Compound	Symmetry	System	Functional	ΔE_f [eV per atom]
Ti₂NbC₂	C2/c, no. 15	-	DFT (r2SCAN)	-0.8
Pd₀.₄₉₂Rh₀.₅₀₈	Fm3̄m, no. 225	random solid solution	DFT (r2SCAN)	0.1